Calculated properties

With r²SCAN+rVV10, we obtain for the P_S–V_S complex with the vacancy across the layer in free-standing monolayer 2H-MoS2 (remark: not checked against measurements) an E_b for neutral defects (energy cost of separating the pair) of 0.21 eV.
With r²SCAN+rVV10, we obtain for a vacancy of S beside a vacancy of S across the layer in free-standing monolayer 2H-WS2 (remark: not checked against measurements) an E_b for neutral defects (energy cost of separating the pair) of 0.22 eV.
With DFT-HSE06, we obtain for Re on W's site beside O on Se's site in free-standing monolayer 2H-WSe2 (remark: not checked against measurements) an E_b for neutral defects (energy cost of separating the pair) of -0.13 eV.